Calculated properties

With DFT (r2SCAN), we obtain for Al3Ni4Fe (space group Cmmm, orthorhombic) (remark: not the ground state; doubtful) an average volume per atom of 12 Å3/atom.

Calculations on In2VFCl4 (space group P4/mmm) with MACE-MPA-0 (machine-learned potential) yield an average volume per atom of 28 Å3/atom.